Calculated properties

Within rev-vdW-DF2, an ordered monolayer of the alcohol C4H10O (R-OH → RO* + H*, R = butyl, H* on a surface anion) on adsorbate-free MgO(100) (3.79 molecules per nm², 1 per cell) (remark: this kind of calculation missed its lab check; protons moved, so the layer isn't quite the equation's product) is found to have a ML thickness (top atom of uncoated substrate to top atom of film, leaving out H) of 4.9 Å.

Within TASK, O_i near the a-Al2O3/a-In3GaZn2O8 interface (1.4 Å into the amorphous Al2O3 from interface 2, bonded to 1 Al + 2 O at charge +2, bonded to 3 Al + 1 In at charge -2) (remark: one site in one model; a metastable level in HSE06; the glass itself may hold the carrier; includes a wider rearrangement of the stack; the same calculation in HSE06 missed its lab check) is found to have a -1/-2 CTL referenced to the VBM of amorphous In3GaZn2O8 of 0.32 eV.

Within DFT-r2SCAN, a substitutional Mn dopant neighboring a lattice vacancy in body-centered cubic wolfram (in the lowest form on its migration path) (remark: the same calculation in PBEsol missed its lab check) is found to have a relaxation volume of -7.4 Å³.

the aqueous conversion of [Ba(C10H12N2O8)(H2O)2]²⁻ (roughly dodecahedral, singlet, ligand bound by 2 amine N and 4 carboxyl O) to [Ba(C10H12N2O8)]²⁻ (pentagonal pyramidal, singlet, ligand bound by 2 amine N and 4 carboxyl O) (balanced by liquid water; ligand, in any protonation state: ethylenediaminetetraacetate) was studied in r²SCAN-D4/SMD//B3LYP-D4 with no outer waters (remark: not checked against measurements), where its change in standard Gibbs free energy at 25 °C equals 3.4 kJ/mol.

One Ar atom in WO3 (amorphous) (at one cell's bottleneck, centred 3.4 Å from the nearest atom of the undisturbed glass, closest contact Ar to O 3.40 Å) was studied in r²SCAN+rVV10 (remark: a learned potential made the glass; its cells are open ones, with large voids; one of the path's saddles is unconfirmed, so the barrier may be too low), where its hop distance over the barrier equals 5.9 Å, its maximum displacement of any glass atom between the initial and final states of the hop equals 0.0 Å, its energy barrier for that single jump from its higher-energy side at coarser settings equals 0.03 eV and its single-hop migration barrier from the deeper site (coarser settings) equals 0.07 eV.

An O atom (bonded to 2 Ga and 2 Zn; 3.02 Å from the defect) at an O vacancy (charge +2; the missing O was bonded to 2 Ga and 1 Zn; nearest metals Ga at 2.0 Å, Ga at 2.3 Å, Zn at 2.5 Å, Ga at 3.1 Å and Ga at 3.4 Å) in amorphous gallium zinc oxide with an atomic Ga:Zn ratio of 2:1 was studied in DFT-r2SCAN (remark: such values missed their lab check; a learned potential made the glass; includes a lasting rearrangement of the glass), where its ¹⁷O C_Q equals -3.97 MHz and its EFG asymmetry parameter η equals 0.41.

Within DFT-r2SCAN, Hf on In's site next to a vacancy of O in bixbyite In2O3 (Ia-3) (on the In site with 6 O neighbours at a mean 2.19 Å, net spin 0 μB at charge +3 and 1 μB at charge +2) (remark: the pair isn't bound at some charges; such energies were too low in their lab check) is found to have a vertical optical ionization energy, electron to the conduction band, initial charge state +2 of 0.73 eV.

Within r²SCAN ΔSCF on r²SCAN+rVV10 geometries, a surface Zr atom (bonded to 6 O; 1.3 Å below the adsorbate-free surface's top heavy atom) beside the adsorbed product of the step O-H* + GaMe3 → O-GaMe2* + CH4 on OH-terminated m-ZrO2(-111) (4.5 bridging OH nm⁻²) (coverage 0.75 per nm²) (remark: its lab check passed, but had no case like this; its calibration, in a metal, may not carry over; the product may have lower forms; less sure for a transition metal in a compound) is found to have an E_B(Zr 3d5/2) (adsorbate-free surface E_vac = 0, calibrated to one experimental line) of 186.48 eV.